[r²SCAN with HSE06 band edges] alpha-Bi₂O₃, bismuth vacancy (V_Bi), 4e (0.02, 0.18, 0.36) (remark: further charges may be stable): number of unpaired electrons per defect of charge +2 = 1, number of unpaired electrons per defect of charge -1 = 0.00, number of unpaired electrons per defect of charge -3 = 0.00
[hybrid DFT (HSE06)] monoclinic ZrO₂ [P2₁/c], zirconium-site aluminum next to oxygen-site chlorine (Al_Zr–Cl_O) (remark: shallow levels aren't counted): lowest stable charge state = -1 e
[r²SCAN+rVV10] monoclinic In₂GeSe₄ (1 0 0) [C2/m], terminated by half a plane of Ge, with Se beneath: γ_surf = 0.28 J/m2
[DFT (r2SCAN)] cubic HfK₂F₆ (1 1 1) [Fm-3m], KF₃-terminated, with Hf beneath: direction-averaged surface stress (tensile positive) = -0.1 N/m
[r²SCAN with HSE06 band edges] tetragonal CdCuAgSiSe₄ [I-4], silver vacancy (V_Ag), in the growth regime where the defect forms most readily: defect formation energy ΔH_D,q (q = 0, E_F = E_V) = 0.88 eV, defect formation energy ΔH_D,q (q = -1, E_F = E_V) = 0.96 eV
[hybrid DFT (HSE06)] triclinic CoSb₂S₂O₄F₁₂ (0 0 1) [P-1], F-terminated, with F and O beneath, from the bulk band edges: ionization potential = 9.13 eV
[r²SCAN with HSE06 band edges] Cu2CdGeSe4 [Pmn21], Sm on Cd's site, in the growth that favours it most (remark: further charges may be stable): defect formation energy ΔH_D,q (q = +1, E_F = E_V) = 0.81 eV, defect formation energy ΔH_D,q (q = -1, E_F = E_V) = 2.88 eV
[DFT (r2SCAN)] orthorhombic TiBi₂O₅ (0 0 1) [Pnma], Bi-terminated, with O and O beneath, from the bulk band edges: ionization potential = 4.99 eV
[DFT (r2SCAN)] rhombohedral Ni₂LaSi (0001) [R-3m], terminated by half a plane of La, with Ni beneath: γ_surf = 1.36 J/m2
[hybrid DFT (HSE06)] Al2O3 [R-3c], Sn migration by the vacancy mechanism, corundum, on Al's site, paired with a vacancy of Al, charge -2 (remark: 1 of the search's elastic bands or relaxations gave no result, which could hide a lower path): migration barrier in the (0 0 1) plane = 2.36 eV, highest solute-jump saddle-point energy E_sp = 1.95 eV
[hybrid DFT (HSE06)] tetragonal In₂GeSe (1 1 0) [I-42d], In-terminated, with GeSe beneath, from the bulk band edges: ionization potential = 5.14 eV
[PBE0] rutile SnO₂, tin-site gallium next to tin-site zinc (Ga_Sn–Zn_Sn) (remark: the host may rearrange around Ga_Sn–Zn_Sn(0); the host may rearrange around Ga_Sn–Zn_Sn(-1)): acceptor level (0/-1) above E_v = 1.65 eV
[hybrid DFT (HSE06)] monoclinic ZnNaPO₄ [P2₁/c], oxygen vacancy (V_O), 4e (0.31, 0.64, 0.09) (remark: further charges may be stable): transition level (+2/0) above E_v = 2.49 eV, transition level (+2/0) below E_c = 3.38 eV
[PBE0] monoclinic ZnGaInO₄ [P2/m], zinc-on-gallium antisite next to an indium vacancy (Zn_Ga–V_In), alloy with ordered site occupancy (remark: the host may rearrange around Zn_Ga–v_In(-1); Zn_Ga–v_In can rearrange into a lower defect; the host may rearrange around v_In(0)): pair binding energy (Zn_Ga⁻¹ + V_In⁰ → (Zn_Ga–V_In)⁻¹, > 0 is attractive) = 0.31 eV
[r²SCAN+rVV10] orthorhombic Al₄InSb₅ (0 1 0) [Imm2], AlSb-terminated, with AlSb, AlSb and InSb beneath and, on the other side, AlSb-terminated, with InSb beneath: mean E_surf = 0.75 J/m2, lowest empty surface level below the bottom of the conduction band = 0.52 eV, mean direction-averaged surface stress (tensile positive) = 0.5 N/m
[hybrid DFT (HSE06)] tetragonal Ca₂Sr₂P₂O (1 0 3) [I4/mmm], terminated by half a plane of Sr₂Ca, with P beneath, from the bulk band edges: E_vac − E_CBM = 0.33 eV
[r²SCAN+rVV10] ZnMoTeO6 [P21212]: layer exfoliation energy = 33.1 meV Å⁻², exfoliation energy = 48 meV atom⁻¹, monolayer E_vac − E_VBM = 8.14 eV
[r²SCAN+rVV10] monoclinic CuOHF (1 0 0) [P2₁/c], H-terminated, with F beneath: direction-averaged surface stress (tensile positive) = 0.1 N/m
[hybrid DFT (HSE06)] bixbyite In₂O₃, fluorine interstitial next to a hydrogen interstitial (Fᵢ–Hᵢ): total magnetisation (charge state +1) = 1 Bohr magnetons, total magnetisation (charge state 0) = 0 Bohr magnetons
[DFT (r2SCAN)] GeO2 [P42/mnm], Fe migration by the interstitial mechanism, rutile, charge +3, unpaired electrons: 1 (remark: By the program's test, r2SCAN's top is a crossing of two electronic states, and not a smooth saddle; If the spin changes on the way, to 3 unpaired electrons, the barrier in r2SCAN in the smaller cell could be as low as 1.03 eV; If the spin changes on the way, to 5 unpaired electrons, the barrier in r2SCAN could be as low as 0.42 eV; In HSE06 the form with 5 unpaired electrons is 0.19 eV lower, and its own barrier is 0.32 eV): migration energy (E_m) parallel to [0 0 1] = 1.58 eV
[hybrid DFT (HSE06)] diamond cubic Si [Fd-3m], germanium substitutional next to an oxygen interstitial (Ge_Si–Oᵢ): total magnetisation (charge state 0) = 0 Bohr magnetons
[r²SCAN with HSE06 band edges] monoclinic Tl₃BS₃ [P2₁/m], thallium-on-sulfur antisite (Tl_S), 2e (0.33, 0.25, 0.57) (remark: further charges may be stable): transition level (+3/+1) above E_v = 1.03 eV, transition level (+3/+1) below E_c = 0.73 eV, transition level (+1/-1) above E_v = 1.53 eV, transition level (+1/-1) below E_c = 0.23 eV
[PBE0] wurtzite ZnO [P63mc], Al on Zn's site next to Sn on Zn's site: transition level (+3/+1) above E_v = 2.38 eV
[DD-RSH-CAM] tetragonal Cd₄MgSe₅ [I-4], magnesium-site lithium (Li_Mg): transition level (+1/-1) above E_v = 0.65 eV, transition level (+1/-1) below E_c = 1.86 eV
[r²SCAN+U] monoclinic MnBa₂O₃ (0 1 0) [C2/c], terminated by half a plane of Mn₄O₂, with 2 O beneath: sphere-integrated magnetisation of the outermost manganese atoms = 3.69 Bohr magnetons
[hybrid DFT (HSE06)] monoclinic HfS₂Cl₂ [C2/m]: theoretical E_g (monolayer) = 2.88 eV
[DFT (r2SCAN)] tetragonal Cr₂CaP₂ (1 0 3) [I4/mmm], Cr-terminated, with P beneath: direction-averaged surface stress (tensile positive) = 1.3 N/m
[r²SCAN+rVV10] monoclinic La₄N₂Se₃ (1 0 1) [C2/c], N-terminated, with LaSe beneath: surface relaxation Δz of the outer N atoms (relative to the slab center, outward positive) = -0.56 Å
[DFT (r2SCAN)] antiperovskite SnMn₃N (1 1 1) [Pm-3m], Mn₃Sn-terminated, with N beneath and, on the other side, N-terminated, with Mn₃Sn beneath: mean E_surf = 1.13 J/m2, mean direction-averaged surface stress (tensile positive) = 1.0 N/m
[r²SCAN with HSE06 band edges] 6H-ZnS [P6₃mc], zinc vacancy (V_Zn), Wyckoff position 2b at (1/3, 2/3, 0.83) (remark: further charges may be stable): double acceptor level (-1/-2) above E_v = 1.21 eV, double acceptor level (-1/-2) below E_c = 2.18 eV
[hybrid DFT (HSE06)] ZrF4 [P21/c], interstitial Zr: transition level (+4/+2) above E_v = 5.82 eV, transition level (+4/+2) below E_c = 2.02 eV
[r²SCAN with HSE06 band edges] tetragonal Ga₃AgAs₂Se₂ [P-4m2], arsenic-site oxygen (O_As): free-to-bound emission linewidth at 300 K (hole capture in charge state 0) = 0.19 eV